Simulation summary

Within DFT-PBEsol, a Sb_P center (4-fold site) in BaYMn₄P₄ (space group P4/mmm) (site fraction 1/16) is found to have a DOS within ~0.4 eV of EF of 0.692 states/eV per atom, a spin polarization near EF of -25.31 %, a total spin moment ms of the cell of 23.33 μB and a largest local magnetic moment (spin contribution) of 1.548 μB.

Within DFT-r2SCAN, a S_P center (site 1 of 2) in LiUFe₄P₄ (space group Cmmm) (8.33% S doping) is found to have a DOS within ~0.4 eV of EF of 0.673 states/eV per atom.